Calculated properties

| formula | space group | case | method | result |
|---|---|---|---|---|
| orthorhombic RbOH | Cmc21 | - | the Bethe-Salpeter equation (on r2SCAN's bands) | lowest singlet exciton binding energy from the Bethe–Salpeter equation 0.886 eV; splitting between the lowest singlet and the lowest bright exciton 173 meV; energy difference ΔE between the first non-dark singlet state and the lowest singlet state 173 meV; total oscillator strength of the first bright excitonic transition 1.31 per nm³; oscillator strength f of the lowest-energy bright exciton, maximized over light polarization 3.9 per nm³; ΔEST 175.8 meV |
| orthorhombic Na3POS3 | Cmc21 | gap: G0W0 | the Bethe-Salpeter equation (on r2SCAN's bands) | lowest singlet exciton binding energy from the Bethe–Salpeter equation 1.251 eV; splitting between the lowest singlet and the lowest bright exciton 249 meV; energy difference ΔE between the first non-dark singlet state and the lowest singlet state 249 meV; total oscillator strength of the first bright excitonic transition 0.19 per nm³; oscillator strength f of the lowest-energy bright exciton, maximized over light polarization 0.6 per nm³; ΔEST 428.4 meV |
| orthorhombic K3PO2S2 | Pnma | gap: G0W0 | the Bethe-Salpeter equation (on r2SCAN's bands) | lowest singlet exciton binding energy from the Bethe–Salpeter equation 1.437 eV; splitting between the lowest singlet and the lowest bright exciton 6 meV; energy difference ΔE between the first non-dark singlet state and the lowest singlet state 6 meV; total oscillator strength of the first bright excitonic transition 0.22 per nm³; oscillator strength f of the lowest-energy bright exciton, maximized over light polarization 0.7 per nm³; ΔEST 526.3 meV |
| cubic perovskite CsCaCl3 | Pm-3m | gap: G0W0 | the Bethe-Salpeter equation (on r2SCAN's bands) | lowest singlet exciton binding energy from the Bethe–Salpeter equation 1.348 eV; splitting between the lowest singlet and the lowest bright exciton 92 meV; energy difference ΔE between the first non-dark singlet state and the lowest singlet state 92 meV; total oscillator strength of the first bright excitonic transition 9.62 per nm³; oscillator strength f of the lowest-energy bright exciton, maximized over light polarization 9.6 per nm³ |